First-principles data

HSE06-D3//r2SCAN+rVV10 gives clean monoclinic HfO2(001) substrate after SiF4 adsorption (coverage 0.95 per nm², reacted: split into SiF3 (on Hf and O) and F (on Hf), 1 Si-F bond opened) (remark: not checked against measurements; the surface is metastable, as it has a lower form; other products may be lower) a reactive adsorption energy from the gas (negative if exothermic) of -3.21 eV. ωB97M-V//r2SCAN+rVV10 gives MgCp2 adsorbed on bare rutile TiO2(110) (coverage 0.87 per nm², reacted: split into MgC5H5 (on O) and C5H5 (on Ti), 5 Mg-C bonds opened) (remark: not checked against measurements; depends on the slab's thickness; other products may be lower) a reactive adsorption energy from the gas (negative if exothermic) of -1.88 eV. r2SCAN+rVV10 gives SiHCl3 adsorbed on the clean GaN(10-10) surface (coverage 1.01 per nm², reacted: split into SiHCl2 (on Ga and N) and Cl (on Ga), 1 Si-Cl bond opened) (remark: not checked against measurements; other products may be lower) a reactive adsorption energy from the gas (negative if exothermic) of -3.16 eV.